Simulation summary

## Rh(100) surface step from RhO(acac)* to Rh(acac)* + O*, acac: acetylacetonate
rev-vdW-DF2 results
remark: this method puts whole depositions too far uphill
reaction energy (each species adsorbed separately): 0.10 eV

## reaction of adsorbed AlH3F with adsorbed ZrF3 to adsorbed ZrHF3 and adsorbed AlH2F on Al-terminated D0₂₃-ZrAl3(110)
r2SCAN+rVV10//rev-vdW-DF2 results
remark: this method puts whole depositions too far uphill
reaction energy (each species adsorbed separately): -0.89 eV

## CH3CH2I* → CH3CHI* + H* step on iridium(111) carrying 2.5 preadsorbed N,N'-dimethylacetamidinate (Me-amd) ligands per nm², 1.61 nm² cell, Me-amd: N,N'-dimethylacetamidinate
r2SCAN+rVV10//rev-vdW-DF2 results
remark: not checked against measurements
reaction energy (each species adsorbed separately): -0.57 eV

## Al(N(CH3)2)2(C5H5)_ads → Al(N(CH3)2)(C5H5)_ads + N(CH3)2_ads on the Al-terminated NiAl (100) surface
optB88-vdW//rev-vdW-DF2 results
remark: this method puts whole depositions too far uphill; an adsorbate's ring lies on the surface, and has nearly left its metal
reaction energy (each species adsorbed separately): -0.13 eV

## CHCHCHCHCH(ads) → CHCHCCHCH(ads) + H(ads) on CoSi2(110) with mixed Co/Si termination
optB88-vdW//rev-vdW-DF2 results
remark: not checked against measurements
reaction energy (each species adsorbed separately): -0.63 eV

## AlCl3I* dissociating to AlCl2I* + Cl* on Al/Cu-terminated η2-CuAl(001) (b < c < a)
optB88-vdW//rev-vdW-DF2 results
remark: this method puts whole depositions too far uphill
reaction energy (each species adsorbed separately): -0.24 eV

## CH3CH2I* → C2H5* + I* on ethylbenzene-precovered Ru(0001) (1.3 molecules/nm²), 1.59 nm² cell, PhEt: ethylbenzene
rev-vdW-DF2 results
remark: not checked against measurements
reaction energy (each species adsorbed separately): -1.48 eV

## α-cristobalite SiO2(101) with 4.9 single silanols per nm², reaction O-H* + FeCp2 → O-Fe(C5H5)* + CpH (first ligand exchange), 1.63 nm² cell
RPBE//r2SCAN+rVV10 results
remark: not checked against measurements; the path was followed in a higher electronic state
reaction energy (from the separated reactants to the adsorbed products, before desorption): 1.78 eV
desorption energy of the gaseous product: -0.06 eV

## clean β-Ga2O3(010) surface, ligand transfer O* + CCl4 → O-CCl3* + Cl*, which hands Cl to a top Ga atom (originally bonded to 3 O), surface area of 1.37 nm² per cell
r2SCAN+rVV10 results
remark: not checked against measurements; includes a rearrangement of the surface; the surface is metastable, as it has a lower form
reaction energy (from the separated reactants to the product): -2.99 eV

## cyclo[CH(SiI2)CHCHCHCH]* -> (Cp)* + SiI2* on Si-terminated Mo5Si3(110)
optB88-vdW//rev-vdW-DF2 results
remark: not checked against measurements
reaction energy (each species adsorbed separately): 0.23 eV

## conversion of adsorbed H2O and adsorbed chlorine into adsorbed HCl and adsorbed OH on Al/Ru-terminated RuAl(110)
RPBE//rev-vdW-DF2 results
remark: not checked against measurements
reaction energy (each species adsorbed separately): 0.84 eV

## Hf(NH3)I4(ads) → Hf(NH2)I4(ads) + H(ads) on HfN(100) with mixed Hf/N termination
rev-vdW-DF2 results
remark: this method puts whole depositions too far uphill
reaction energy (each species adsorbed separately): -0.41 eV

## H-terminated Si(110) (one H per surface Si atom), etch step (*Si)Si(OH)3 + H2O2(g) → *Si(OH) + Si(OH)4(g) (H2O2 breaking the last Si-Si back bond; once the site has reacted with 2 H2O), simulation cell of 1.25 nm²
RPBE//r2SCAN+rVV10 results
remark: not checked against measurements; may include the relief of strain in an etched pit
reaction energy (from the separated reactants to the separated products): -7.02 eV
reaction energy (from the separated reactants to the adsorbed products, before desorption): -7.00 eV
desorption energy of the gaseous product: -0.02 eV